{"formula": "MgGa2SiN4", "sg": "I-42m", "xc": "r²SCAN", "volume [Å³/atom]": 11.0}
{"formula": "Fe2Co5Al", "sg": "Pbam", "xc": "r²SCAN", "density [g/cm³]": 7.90, "energy above competing phases [meV/atom]": 109, "cohesive energy [eV/atom]": 4.71, "states at Fermi level [per eV per atom]": 0.57}
{"formula": "Ta2V3Ru", "sg": "P-3m1", "xc": "r²SCAN+rVV10", "computed band gap [eV]": 0.00}
{"formula": "Cu2CdSiO4", "sg": "I-4", "xc": "HSE06", "energy of formation [eV/atom]": -1.34}
{"formula": "KSmTe2", "sg": "R-3m", "xc": "r²SCAN+rVV10", "bulk modulus [GPa]": 31}
{"formula": "HfNbN", "sg": "P4/nmm", "xc": "r²SCAN", "shear modulus [GPa]": 119, "Young's modulus [GPa]": 302}
{"formula": "ErV2Al20", "sg": "Fd-3m", "xc": "r²SCAN", "shear modulus [GPa]": 65, "Young's modulus [GPa]": 161}
{"formula": "Nb2Ru5Si3", "sg": "Cmc2_1", "xc": "r²SCAN", "net moment [μB/atom]": 0.00}